Compound & Symmetry & Functional & Cell volume per atom [Å³ per atom] \\
\hline
trigonal In$_2$Ga$_4$PAs$_5$ & P3m1, #156 & HSE06 & 24.3 \\